DFT results

With HSE06 + SOC, we obtain for AlP0.75Sb0.25/Si0.125Ge0.875 on Ge(110) a hole barrier from the first layer into the second of -0.971 eV, a computed first layer's gap of 1.540 eV and a computed second layer's gap of 0.767 eV. Calculations on the Zn0.6875Mg0.3125O–ZnO heterointerface, (0001) orientation, at the in-plane lattice constant of GaN with HSE06 + SOC (remark: this method failed a lab check: barrier for holes) yield a hole barrier from the first layer into the second of -0.243 eV. Calculations on the PbGe0.75Zr0.25O3–PbTiO3 heterointerface, (001) orientation, at the in-plane lattice constant of GdScO3 with a dielectric-dependent hybrid + SOC yield a hole barrier from the first layer into the second of -0.342 eV, a computed first layer's gap of 3.133 eV and a computed second layer's gap of 2.424 eV. With a dielectric-dependent hybrid + SOC, we obtain for the CaTiO3–Pb0.5Sr0.5TiO3 heterointerface, (001) orientation, at the in-plane lattice constant of NaTaO3 a hole barrier from the first layer into the second of -1.144 eV, a computed first layer's gap of 3.868 eV and a computed second layer's gap of 2.468 eV. With HSE06 + SOC, we obtain for Ge/In0.25Al0.75As0.25P0.75 on Ge(110) a hole barrier from the first layer into the second of 1.357 eV, a computed first layer's gap of 0.716 eV and a computed second layer's gap of 2.055 eV. Calculations on the Zn0.75Cd0.25S0.5Se0.5–GaAs heterointerface, (110) orientation, at the in-plane lattice constant of GaAs with HSE06 + SOC yield a hole barrier from the first layer into the second of -1.182 eV, a computed first layer's gap of 2.349 eV and a computed second layer's gap of 1.304 eV. Calculations on the Cd0.9375Zn0.0625S–InP heterointerface, (110) orientation, at the in-plane lattice constant of InP with HSE06 + SOC yield a hole barrier from the first layer into the second of -0.902 eV, a computed first layer's gap of 2.082 eV and a computed second layer's gap of 1.384 eV. Calculations on the β-Ga1.25Al0.75O3–β-AlGa0.75In0.25O3 heterointerface, (010) orientation, at the in-plane lattice constant of β-Ga1.25Al0.75O3 with a dielectric-dependent hybrid + SOC (remark: this method failed a lab check: barrier for holes) yield a hole barrier from the first layer into the second of 0.091 eV. Calculations on the CaSnO3–SrTi0.5Hf0.5O3 heterointerface, (001) orientation, at the in-plane lattice constant of SrTi0.5Hf0.5O3 with a dielectric-dependent hybrid + SOC yield a hole barrier from the first layer into the second of -0.526 eV, a computed first layer's gap of 4.792 eV and a computed second layer's gap of 4.728 eV. Calculations on ZnO/Mg0.125Zn0.875O on Mg0.1875Zn0.8125O(0001) with HSE06 + SOC (remark: this method failed a lab check: barrier for holes) yield a hole barrier from the first layer into the second of 0.103 eV. Calculations on LaGa0.25Sc0.75O3/Ba0.5Ca0.5SnO3 on PrScO3(001) with a dielectric-dependent hybrid + SOC yield a hole barrier from the first layer into the second of 0.718 eV, a computed first layer's gap of 6.370 eV and a computed second layer's gap of 4.037 eV. With a dielectric-dependent hybrid + SOC, we obtain for the LaSc0.5Ga0.5O3–KNbO3 heterointerface, (001) orientation, at the in-plane lattice constant of SrSnO3 a hole barrier from the first layer into the second of -0.191 eV, a computed first layer's gap of 6.402 eV and a computed second layer's gap of 2.796 eV.